Within r2SCAN+rVV10, H2O on Si(111) whose top Si atoms each carry one F (undissociated, 0.87 molecules/nm²) (remark: an idealized termination) is found to have a d_min(O_ads···Si_surf), nonbonded of 3.01 Å and a largest O-H bond length change, adsorbed minus free molecule of 0.002 Å.